Calculated properties

## free-standing monolayer h-BN with a single B vacancy, at 2% biaxial tension, periodic boundary conditions, 71-atom sheet
HSE06+rVV10 on r²SCAN+rVV10 geometries results
highest occupied level relative to vacuum: -6.67 eV
energy of the lowest unoccupied state referenced to the vacuum level: -4.45 eV

## one Ru atom on free-standing monolayer h-BN with a single B vacancy, at 4% biaxial tension, where it lands, in a periodic sheet of 71 atoms
HSE06+rVV10 on r²SCAN+rVV10 geometries results
energy of the highest occupied state referenced to the atom-side vacuum level: -5.42 eV
bottom empty electronic level, measured from the vacuum level on the side where the atom sits: -3.23 eV

## single Zn atom on free-standing ML 1H-WSe$_2$ with an in-plane Se divacancy, both vacancies in the top face at adjacent sites, adsorbed from above, 79-atom sheet supercell
r²SCAN+rVV10 results
energy of the highest occupied state referenced to the atom-side vacuum level: -4.81 eV
bottom empty electronic level, measured from the vacuum level on the side where the atom sits: -4.30 eV

## single Ir atom on unsupported pristine trigonal-prismatic (1H) monolayer WSe$_2$ at 6% equibiaxial tensile strain, relaxed adsorbed position, 81 atoms per periodic cell of the sheet
r²SCAN+rVV10 results
energy of the highest occupied state referenced to the atom-side vacuum level: -5.27 eV
bottom empty electronic level, measured from the vacuum level on the side where the atom sits: -4.84 eV

## Na adatom on freestanding pristine h-BN monolayer, biaxially stretched by 2%, relaxed adsorbed position, 72 atoms per periodic cell of the sheet
HSE06+rVV10 on r²SCAN+rVV10 geometries results
energy of the highest occupied state referenced to the atom-side vacuum level: -3.21 eV
bottom empty electronic level, measured from the vacuum level on the side where the atom sits: -1.83 eV

## one Hf atom on free-standing monolayer 1H-WS2 with a vacancy of one W and three of its S neighbours (cut from the upper face), where it lands from above, in a periodic sheet of 77 atoms
HSE06+rVV10 on r²SCAN+rVV10 geometries results
energy of the highest occupied state referenced to the atom-side vacuum level: -6.06 eV
bottom empty electronic level, measured from the vacuum level on the side where the atom sits: -5.53 eV

## one Cs atom on a free-standing trigonal-prismatic (1H) WSe$_2$ monolayer missing one Se atom from its upper face, adsorbed from above, 80-atom sheet supercell
r²SCAN+rVV10 results
energy of the highest occupied state referenced to the atom-side vacuum level: -3.82 eV
bottom empty electronic level, measured from the vacuum level on the side where the atom sits: -3.18 eV

## Fe/1H-MoS$_2$ free-standing monolayer with one S2 double vacancy, both S atoms of a column removed (one Fe atom), relaxed adsorbed position, 79 atoms per periodic cell of the sheet
r²SCAN+rVV10 results
energy of the highest occupied state referenced to the atom-side vacuum level: -5.14 eV
bottom empty electronic level, measured from the vacuum level on the side where the atom sits: -4.61 eV